compound  space group  system  functional  remark  result
ZrOS  No. 198  (001) surface plane, 11.3 Å slab  LDA  -  mean NN distance 2.166 Å; vertical distance between the film's topmost and bottommost nuclei 9.683 Å; shortest interatomic distance 1.889 Å
wurtzite ZnTe  No. 186  (10$\bar{1}$0) surface plane, 7.5 Å slab  PBE  -  mean NN distance 2.596 Å; vertical distance between the film's topmost and bottommost nuclei 5.507 Å; shortest interatomic distance 2.551 Å
LiI  -  (001) slab, ~15 Å thick, outermost Li replaced by Ag  PBEsol  -  mean NN distance 2.925 Å; thickness between the outermost atoms 12.24 Å; shortest interatomic distance between a substituted site and the remainder of the film 2.871 Å
Hf$_{2}$Sn$_{2}$Te$_{3}$SSe$_{4}$  -  freestanding sheet  PBE  -  mean NN distance 2.712 Å; thickness between the outermost atoms 3.423 Å; unit-cell edge length a 7.620 Å; b-axis lattice constant 13.93 Å; mean interatomic distance between sulfur and its 3 nearest neighbouring atoms 2.602 Å; mean interatomic distance between tellurium and its 3 nearest neighbouring atoms 2.958 Å
PtNiAl2  Pmn21  (100) surface, 6.2 Å film  PBE  -  mean NN distance 2.472 Å; vertical distance between the film's topmost and bottommost nuclei 4.104 Å; shortest interatomic distance 2.427 Å
CsCNS  -  (100) slab, ~8 Å thick, outermost S replaced by Te  PBE  -  mean NN distance 1.858 Å; thickness between the outermost atoms 8.670 Å; shortest interatomic distance between a substituted site and the remainder of the film 2.021 Å
B2 TaW  -  (110) surface plane, 11.5 Å slab  PBE  -  mean NN distance 2.766 Å; vertical distance between the film's topmost and bottommost nuclei 9.079 Å; shortest interatomic distance 2.752 Å
Bi$_{3}$SbS$_{2}$Te$_{4}$  No. 8  (010) surface plane, 4.2 Å slab  LDA  -  mean NN distance 2.650 Å; vertical distance between the film's topmost and bottommost nuclei 4.056 Å; shortest interatomic distance 2.452 Å
ZrPtGe$_{2}$  No. 31  (010) surface plane, 12.4 Å slab  PBEsol  -  mean NN distance 2.590 Å; vertical distance between the film's topmost and bottommost nuclei 10.91 Å; shortest interatomic distance 2.502 Å
Ga2AlAs2Sb  P3m1  (11-20) surface, 4.2 Å film  PBE  -  mean NN distance 2.473 Å; vertical distance between the film's topmost and bottommost nuclei 2.989 Å; shortest interatomic distance 2.423 Å
FeB  Cmcm  (001) surface, 8.9 Å film  PBEsol  -  mean NN distance 1.935 Å; vertical distance between the film's topmost and bottommost nuclei 7.314 Å; shortest interatomic distance 1.783 Å
Cr$_{3}$B$_{4}$  No. 71  (100) surface plane, 7.2 Å slab  PBEsol  doubtful  mean NN distance 1.895 Å; vertical distance between the film's topmost and bottommost nuclei 5.974 Å; shortest interatomic distance 1.708 Å
fcc Pd  -  (111) surface plane, 9.0 Å slab  PBEsol  -  mean NN distance 2.737 Å; vertical distance between the film's topmost and bottommost nuclei 6.723 Å; shortest interatomic distance 2.734 Å
InGa3Sb4  R3m  (11-20) surface, 8.9 Å film  PBE  -  mean NN distance 2.702 Å; vertical distance between the film's topmost and bottommost nuclei 7.790 Å; shortest interatomic distance 2.667 Å
GaBi  -  (110) film, about 11 Å thick, with Sb for the outermost Bi  PBEsol  -  mean NN distance 2.691 Å; thickness between the outermost atoms 9.233 Å; shortest interatomic distance between a substituted site and the remainder of the film 2.662 Å
BN  No. 216  (110) surface plane, 5.1 Å slab  r2SCAN  -  mean NN distance 1.482 Å; vertical distance between the film's topmost and bottommost nuclei 3.814 Å; shortest interatomic distance 1.456 Å